1. LiRhAl2 in Fm-3m: PBE density of states within about 0.2 eV of the Fermi level 0.373 states/eV per atom, mean Fermi velocity 8.067 10⁵ m/s, Drude plasma energy (mean over directions) 7.084 eV, resistivity times mean free path, ρλ (mean over directions) 8.479 10⁻¹⁶ Ω m²
2. Pb2PdHgO4 in P4/mmm: r²SCAN (remark: doubtful) density of states within about 0.2 eV of the Fermi level 0.158 states/eV per atom
3. TiSSe in P-6m2, in the MoSSe lattice: LDA density of states within about 0.2 eV of the Fermi level 0.442 states/eV per atom
4. PtPd2NiGe2 in P-4m2: PBEsol density of states within about 0.2 eV of the Fermi level 0.170 states/eV per atom
5. HfZrSn2Se8, sheet, +3% biaxial strain in its plane: revPBE (remark: doubtful) density of states within about 0.2 eV of the Fermi level 0.187 states/eV per atom
6. Fe2RuPd in Pmmm: PBEsol density of states within about 0.2 eV of the Fermi level 1.038 states/eV per atom, mean Fermi velocity 2.881 10⁵ m/s, spin polarisation near the Fermi level 7.20 %, largest spin moment on one atom 2.172 μB
7. Mn2ZnAl in P4/mmm, under +1.5% shear between [110] and [001]: LDA density of states within about 0.2 eV of the Fermi level 0.745 states/eV per atom, mean Fermi velocity 3.520 10⁵ m/s, spin polarisation near the Fermi level -36.17 %, largest spin moment on one atom 2.343 μB
8. FeNi3CuAl3 in P4mm: WC density of states within about 0.2 eV of the Fermi level 0.513 states/eV per atom
9. Heusler LiAg2Sn in Fm-3m: PBE density of states within about 0.2 eV of the Fermi level 0.231 states/eV per atom, mean Fermi velocity 11.97 10⁵ m/s
10. Sn2AsI in R-3m, at 6 GPa: PBE density of states within about 0.2 eV of the Fermi level 0.162 states/eV per atom, mean Fermi velocity 6.230 10⁵ m/s
11. CrZn2Te3 in Imm2, at 6 GPa: PBEsol density of states within about 0.2 eV of the Fermi level 0.350 states/eV per atom, spin polarisation near the Fermi level 100 %, largest spin moment on one atom 4.067 μB
12. CaCuHfO4 in I4mm: PBE (remark: doubtful) density of states within about 0.2 eV of the Fermi level 0.095 states/eV per atom
13. C15 HfW2: SCAN density of states within about 0.2 eV of the Fermi level 0.429 states/eV per atom
14. WFeZn2 in P4/mmm: r²SCAN density of states within about 0.2 eV of the Fermi level 0.407 states/eV per atom, mean Fermi velocity 5.271 10⁵ m/s, spin polarisation near the Fermi level -21.41 %, largest spin moment on one atom 2.843 μB
15. Ni6Al2BiSb in Pmm2: r²SCAN density of states within about 0.2 eV of the Fermi level 0.513 states/eV per atom
16. BaNi2As2 in I4/mmm, at 20 GPa: SCAN density of states within about 0.2 eV of the Fermi level 0.510 states/eV per atom
17. HfNbN2 in P-6m2: PBEsol density of states within about 0.2 eV of the Fermi level 0.337 states/eV per atom, mean Fermi velocity 4.705 10⁵ m/s, shear modulus (Hill average) 174.5 GPa, Young's modulus (Hill average) 439.8 GPa, elastic constant C11 559.1 GPa, elastic constant C12 190.1 GPa
18. Cd5S4Se in I4/mmm: LDA (remark: doubtful) density of states within about 0.2 eV of the Fermi level 0.098 states/eV per atom
19. Mn2Co2N in Cmmm, under +4.5% shear between [010] and [100]: PBE density of states within about 0.2 eV of the Fermi level 0.705 states/eV per atom, spin polarisation near the Fermi level 37.01 %, largest spin moment on one atom 2.393 μB
20. MnRhCd2 in Fm-3m: LDA density of states within about 0.2 eV of the Fermi level 0.642 states/eV per atom, mean Fermi velocity 4.297 10⁵ m/s, spin polarisation near the Fermi level -31.57 %, largest spin moment on one atom 3.652 μB
21. Al2NiAg in R3m: r²SCAN density of states within about 0.2 eV of the Fermi level 0.416 states/eV per atom, mean Fermi velocity 5.870 10⁵ m/s
22. BaSi2 in P6/mmm: LDA density of states within about 0.2 eV of the Fermi level 0.544 states/eV per atom, mean Fermi velocity 5.537 10⁵ m/s
23. HfZrN2 in P-6m2, -0.5% uniaxial strain along [1-100]: optB86b-vdW density of states within about 0.2 eV of the Fermi level 0.269 states/eV per atom, energy relative to the unstrained cell 0.451 meV/atom, uniaxial stress, positive in tension -2.275 GPa
24. PtCuAsS2 in Cmc21: r2SCAN+SOC (remark: doubtful) density of states within about 0.2 eV of the Fermi level 0.059 states/eV per atom